revPBE run on cubic MgZnSc4O8 (magnesium zinc scandium oxide) (space group #216) (remark: doubtful: it includes the strain energy of another functional's geometry) finished: formation energy from the elements = -3.03 eV/atom